Computed values

* TiSe2 (P63/mmc): r2SCAN+rVV10 energy of formation -1.17 eV per atom
* Cd3MgS2Se2 (Cmmm, #65): MACE-MPA-0 (machine-learned potential) energy of formation -0.68 eV per atom
* Nb3Ni4 (I4/mmm): DFT (r2SCAN) energy of formation -0.18 eV per atom
* Hg3SnSe2Te2 (P4/mmm): DFT (r2SCAN) energy of formation -0.13 eV per atom
* NbVTi4Si2C8 (Pm): hybrid DFT (HSE06) energy of formation -0.13 eV per atom
* MoIr3 (I4/mmm, #139): SevenNet-0 (machine-learned potential) energy of formation -0.34 eV per atom
* Sr2CdAsSb (Cmc2_1, #36): PET-OMat-S (machine-learned potential) energy of formation -0.90 eV per atom
* Ag5Sn (Amm2, #38): DFT (r2SCAN) energy of formation 0.05 eV per atom